Compound; Symmetry; Functional; Result
SbSCl; Pnma; r2SCAN+rVV10; formation energy -0.69 eV per atom
tetragonal ScZn2Al2; I4/mmm, no. 139; r2SCAN; "colour CIELAB (L*) 81; colour CIELAB (a*) -2; colour CIELAB (b*) 1; colour CIELAB (C*) 2"
orthorhombic CuPaSn2S5; Cmc21, no. 36; r2SCAN+rVV10; "band centre from the valence band top (filled shells, Sn 5s) -5.74 eV; electrons per atom (filled shells, Sn 5p) 1.6; electrons per atom (filled shells, S 3p) 4.5; band centre from the valence band top (filled shells, S 3p) -3.39 eV"
monoclinic K3NaPu2O6; C2/m, no. 12; r2SCAN; site moments (Pu) 3.61 μB
rhombohedral GaCr3HfSe8; R3m, no. 160; r2SCAN; "energy above hull 8 meV/atom; cohesive energy 4.05 eV/atom; density 5.86 g/cm³; formation energy with spin-orbit coupling -0.976 eV/atom"
BaMgZn2Al; I-4m2; r2SCAN; "log moment slope with log volume -0.37; hydrostatic bulk modulus 43.8 GPa"
Zr2Se3; C2/c; r2SCAN; "electrons per atom (filled shells, Zr 4d) 3.0; electrons per atom (filled shells, Se 4p) 4.5; band centre from the Fermi level (filled shells, Se 4p) -4.20 eV"
Ra2CeRuO6; Fm-3m; r2SCAN; "mean Bader basin volume (Ra) 25.1 Å³; mean Bader basin volume (Ce) 15.1 Å³; mean Bader basin volume (Ru) 10.6 Å³; mean Bader basin volume (O) 13.0 Å³"
Li2C6H4O8S2·2H2O; P-1; r2SCAN+rVV10; "electrons per atom (filled shells, S 3p) 1.3; band centre from the valence band top (filled shells, S 3p) -7.20 eV"
monoclinic Zr8Fe2Rh; C2/m, no. 12; r2SCAN; "electrons per atom (filled shells, Zr 4d) 3.1; band centre from the Fermi level (filled shells, Zr 4d) -1.85 eV; electrons per atom (filled shells, Fe 3d) 6.9; band centre from the Fermi level (filled shells, Fe 3d) -1.83 eV; electrons per atom (filled shells, Rh 4d) 8.3; band centre from the Fermi level (filled shells, Rh 4d) -3.17 eV"
monoclinic Mg4Ag3In2; C2/m, no. 12; r2SCAN; volume 19.7 Å³ per atom
orthorhombic KLi2VS4; Ama2, no. 40; r2SCAN + SOC; r2SCAN gap with the coupling 1.68 eV